First-principles data

* C15 Co2Nb, Nb-site Rh (Rh_Nb), 1 in every 8 substituted: DFT-r2SCAN (remark: doubtful: the cells may be in different spin or electronic states, so their differences needn't come from the stated change) ΔE_sub -2.94 eV